Simulation summary

## rhombohedral Ga<sub>3</sub>Li<sub>2</sub> [R-3m]
r²SCAN results
average volume per atom: 16.0 Å^3/atom